Calculated properties

crystal, symmetry, theory, optical permittivity ε_opt, vibrational part of the static dielectric constant, refr. index, birefringence, below-bandgap Fresnel reflectance, electronic contribution to the polarizability [Å³ per formula unit]
BaNaS3Sb, P2_1/c, r2SCAN and r2SCAN+rVV10, 5.15, 5.21, 2.27, 0.154, 0.151, 22.4